First-principles data

Formula, Space group, Theory, Result
DyMn2Si2(103) surface, I4/mmm, DFT (r2SCAN), work function 3.8 eV
NbO4Sb, P-1, DFT (r2SCAN), net magnetic moment 0.0 μB/atom
Hf5N6Sc, C2/m, DFT (LDA), formation energy -2.2 eV/atom
AgO2Pt(101) surface, P2/m, DFT (r2SCAN), surface energy 1.2 J/m2